Simulation summary

## Ti2CO (R-3m), N substituting for O, 1 in 7
DFT-PBEsol results
ΔE_sub: 1.62 eV

## GeSn3 (R3m)
GFN1-xTB (tight binding) results
atomic volume: 31.2 Å3/atom

## LaCuSbO (101) (No. 129), 7.6 Å thick film
DFT-PBE results
⟨dNN⟩: 2.385 Å
film thickness t from the outermost nuclear positions: 6.295 Å
smallest interatomic separation: 2.233 Å

## SnGe3Te4 (Pm-3m)
DFT-PBEsol results
E_f: -0.11 eV/atom